orthorhombic Ba2AsF in Pca21 was studied in HSE06+D3, where its formation energy equals -2.32 eV/atom.
Within r2SCAN+U, Ca7BeMn8Te8O48 in P3 is found to have a shear modulus of 56 GPa and a Young's modulus of 143 GPa.
Within DFT (r2SCAN), monoclinic CuSi4P3 in Cm is found to have a magnetic moment of 0.00 μB/atom.
Within DFT (r2SCAN), the orthorhombic Y8Th4Co5Al(010) surface in Immm (remark: on (010), C next to Y, H to Co and Y) is found to have a barrier to splitting gaseous CH4 in r2SCAN of 0.71 eV, a barrier to splitting adsorbed CH4 in r2SCAN of 0.85 eV, a transition-state energy for splitting CH4 in r2SCAN of 0.71 eV and an energy of CH4's fragments side by side in r2SCAN of -0.69 eV.